Simulation summary

HSE06 hybrid DFT run on hexagonal GaN, Sc atom occupying a Ga lattice site next to interstitial N, charge +1, spin 1, about Cs symmetry, nucleus: Ga with 4 N at 1.90 to 1.93 Å, 1.93 Å from the atom with the most spin (remark: the isotropic part lacks core polarization) finished: isotropic hf interaction constant a of ⁶⁹Ga = 39.4 MHz, b(⁶⁹Ga) (axial hf term, A∥ = a + 2b) = 13.7 MHz
r2SCAN on HSE06 geometries run on monoclinic Ga2O3, Ca atom occupying a Ga lattice site next to a vacancy on the Ga sublattice, charge -1, spin 1/2, on the Ga site with 4 O at a mean 1.84 Å and the Ga site with 6 O at a mean 2.00 Å, about C1 symmetry, nucleus: Ga with 5 O at 1.87 to 2.05 Å, 3.85 Å from the atom with the most spin (remark: the isotropic part lacks core polarization; in a test radical the isotropic part was over 25% off the all-electron value) finished: isotropic hf interaction constant a of ⁶⁹Ga = -7.53 MHz, b(⁶⁹Ga) (axial hf term, A∥ = a + 2b) = 0.61 MHz